Calculations on Ag₂Al₃ [I4/mmm] with r²SCAN yield an atomic volume of 16.8 Å³/atom.